Computed values

* rhombohedral Pd5Si (R32, no. 155): r²SCAN density 10.76 g/cm³, mean distance to the nearest neighbour 2.708 Å, lattice constant a 4.710 Å, lattice constant c 13.49 Å, mean distance from the Si site to its 12 nearest neighbours 2.728 Å; vs expt.: Pd5Si (monoclinic, P21): density = 10.76 g/cm³ (calculated from X-ray cell)
* monoclinic Pt2CuNi3 (C2/m, no. 12): r²SCAN density 13.81 g/cm³, mean distance to the nearest neighbour 2.572 Å, lattice constant a 4.568 Å, lattice constant b 7.913 Å, lattice constant c 4.455 Å, β of the conventional cell 109.8 °
* orthorhombic W2CSi (Pmn21, no. 31): r²SCAN density 13.09 g/cm³, mean distance to the nearest neighbour 2.180 Å, lattice constant a 3.012 Å, lattice constant b 6.596 Å, lattice constant c 5.208 Å, mean distance from the W site to its first shell of neighbours 2.091 Å
* orthorhombic V3HfCN2 (Imm2, no. 44): r²SCAN density 8.208 g/cm³, mean distance to the nearest neighbour 2.005 Å, lattice constant a 4.247 Å, lattice constant b 4.312 Å, lattice constant c 8.205 Å, mean distance from the V site to its first shell of neighbours 2.097 Å